First-principles data

## copper (Cu) [Fm-3m], substitutional Mn-P pair (both on Cu sites), 108-site supercell, 3.59 Å apart, on lattice sites 3.57 Å apart, sharing 4 host neighbours
r2SCAN results
shortest phosphorus-copper distance: 2.52 Å
displacement of P from the ideal lattice site: 0.00 Å